(102)-oriented ZrCuSiAs-type AsLaOZn surface / r2SCAN meta-GGA / surface formation energy: 0.67 J/m²
B₄ErW [Cmmm, No. 65] / r2SCAN meta-GGA / average volume per atom: 10.4 Å3/atom
(311)-oriented AgLi₂Mg surface [Fm3̄m, No. 225] / r2SCAN meta-GGA / E_vac − E_F: 3.07 eV
Ba₂Gd₂O₅ [P4mm, No. 99] / r2SCAN meta-GGA / net magnetization: 0.00 Bohr magnetons per atom
CdZn3Sb2Te3 [P2221], (210) surface / r2SCAN+rVV10 / surface formation energy: 0.38 J/m²
Cu2MgGeO4 [C2/m], temperature: 300 / r2SCAN meta-GGA / highest principal lattice thermal conductivity (LTC) at room temperature from an r2SCAN phonon BTE calculation: 37.91 W/m-K / directionally averaged lattice thermal conductivity κ_l at room temperature for a monoisotopic composition (Peierls–Boltzmann equation, r2SCAN): 25.67 W/m-K / Γ_4ph/Γ_total of heat-carrying phonons at room temperature (r2SCAN, BTE): 12.3 % / phonon mean free path at 50% cumulative lattice thermal conductivity at room temperature (BTE, r2SCAN): 92.6 nm / κ_lat along the a axis at room temperature from the phonon Boltzmann equation in r2SCAN: 37.22 W/m-K / phonon thermal conductivity along b at room temperature from r²SCAN Boltzmann transport calculations: 20.83 W/m-K
CsCuO [I4/mmm, No. 139], temperature: 300 / Boltzmann equation in r2SCAN+U / r2SCAN+U direction-averaged lattice thermal conductivity κ_L at room temperature: 1.26 W/m-K / lattice thermal conductivity along the least conductive direction at room temperature (BTE, r2SCAN+U): 1.21 W/m-K / ratio of maximum to minimum directional lattice thermal conductivity at room temperature from the Boltzmann transport equation with r2SCAN+U: 1.12 / average frequency-normalised phonon broadening at room temperature from r2SCAN+U Boltzmann transport calculations: 4.20 % / wave-like tunneling fraction of the lattice thermal conductivity at room temperature from the Boltzmann transport equation with r2SCAN+U: 12.00 %
PbTeO3 [P41], temperature: 300 / r2SCAN meta-GGA / c-axis phonon thermal conductivity κ_ph at room temperature (Boltzmann transport equation, r²SCAN meta-GGA): 0.69 W/m-K
(411)-oriented InRu₄Sc₃ surface [Im3̄m, No. 229] / r2SCAN meta-GGA / surface formation energy: 1.80 J/m²
Zn(OH)₂·H₂O [R3, No. 146] / r2SCAN meta-GGA / low-frequency dielectric constant: 5.2
TmS2 [P4/nmm] / r2SCAN+rVV10 / bulk modulus B: 107 GPa
TaOsSb [F-43m] / optB86b-vdW / formation enthalpy: -0.19 eV/atom